DFT results

intermetallic Pt₈Li (I4/mmm)
functional: WC
theoretical energy gap: 0.0 eV

intermetallic Mg₃PdAu₅Zn₃ (Imm2)
functional: PBEsol
mean atomic volume: 16 A^3/atom

intermetallic V₆NiGa (Pm3̄)
functional: SevenNet-0 (machine-learned potential)
mean atomic volume: 13 A^3/atom

intermetallic In₇Pb₅ (Pmm2), (001) biaxial strain, ε = +2.25%
functional: r²SCAN
mean atomic volume: 29 A^3/atom

titanium niobium tungsten carbide (Ti₂NbWC₃) (Cm)
functional: PET-OMat-S (machine-learned potential)
heat of formation: -0.6 eV per atom

Ca₂LuO₆Sb (C2/m)
functional: r²SCAN
mean atomic volume: 13 A^3/atom

YCuGa (C2/m)
functional: HSE06
theoretical energy gap: 0.0 eV

Pb₄Se₄TeZn (P3m1)
functional: PET-OMAD-S (machine-learned potential)
lowest Γ-point phonon frequency excluding acoustic modes (imaginary reported as negative): 22.11 1/cm